Computed values

Compound  Symmetry  Case  Theory  Remark  Result
YInGeS4  P21  neutral In-on-Y antisite, 28-atom cell  PBEsol  -  mean outward shift of the defect site's first shell of neighbours -0.014 Å; largest shift of a host atom 0.456 Å
Ca<sub>2</sub>RhPd<sub>3</sub>Ge<sub>4</sub>  P-4m2, No. 115  -  r²SCAN  -  density of states within about 0.4 eV of the Fermi level 0.428 states/eV per atom
Ni<sub>2</sub>In<sub>3</sub>  P-3m1, No. 164  Fe dopant on an In site (FeIn) (11-fold site), 1 in 18  PBEsol  -  density of states within about 0.4 eV of the Fermi level 0.436 states/eV per atom; spin polarisation near the Fermi level -14.46 %; largest spin moment on one atom 2.953 μB
Heusler HoCu2In  -  -  r²SCAN  -  density of states within about 0.2 eV of the Fermi level 2.038 states/eV per atom; mean Fermi velocity 1.458 10⁵ m/s; spin polarisation near the Fermi level -79.94 %; largest spin moment on one atom 3.598 μB
MnSb<sub>4</sub>Se<sub>7</sub>  C2/m, No. 12  I dopant on a Se site (ISe) (next to 1 Mn and 3 Sb), 1 in 21  r²SCAN  not the ground state; doubtful: the moment doesn't fit the electron count, so bands are partly filled on this k-mesh  net spin moment of the cell 14.51 μB; largest spin moment on one atom 4.356 μB
HRhS<sub>2</sub>  Pmn2<sub>1</sub>, No. 31  two-dimensional crystal, 1 layer  PBEsol+DMFT  -  largest lasting moment of a d shell in the paramagnet 0.000 μB; largest instantaneous moment of a d shell 1.171 μB
LaNiSiN  P4/nmm  neutral Si-on-Ni antisite, 32-atom cell  HSE06  -  density of states within about 0.4 eV of the Fermi level 0.258 states/eV per atom
Fe<sub>4</sub>Ni  -  (10-11) surface slab, about 8 Å thick ({733} on the underlying cubic axes), with Ru for the outermost Fe  r²SCAN  -  density of states within about 0.2 eV of the Fermi level 0.850 states/eV per atom; spin polarisation near the Fermi level -49.06 %; largest spin moment on one atom 3.097 μB
HfTi3C2As2  P3m1  (11-20) surface, 4.8 Å film  PBEsol  -  density of states within about 0.2 eV of the Fermi level 0.510 states/eV per atom
B1 gallium antimonide  -  -  PBEsol  -  density of states within about 0.4 eV of the Fermi level 0.525 states/eV per atom
InAl<sub>5</sub>P<sub>2</sub>BiAs<sub>3</sub>  P1, No. 1  -  PBEsol  -  density 4.278 g/cm³; mean distance to the nearest neighbour 2.448 Å; lattice constant a 8.177 Å; lattice constant b 9.129 Å; lattice constant c 9.139 Å; mean distance from Bi to its 4 nearest neighbours 2.680 Å
Sr2IrNi3Sn4  P-4m2  Pd substituting for Ni (4-fold site), 1 in 12  PBEsol  -  substitution energy -0.9 eV